DFT results

At the r2SCAN+rVV10 level, SrCuAs(0001) [P63/mmc] with a titanium disilicide (010) [Fddd] overlayer (remark: this method failed a lab check: work of separation) shows a work of separation of 1.10 J/m². According to r2SCAN+rVV10, copper(111) [Fm-3m] with a TbMg(110) [Pm-3m] overlayer, coincidence cell 4 has a work of separation of 2.85 J/m², a d_min (film–substrate) of 2.51 Å and a Φ(film) − Φ(substrate) of -1.24 eV.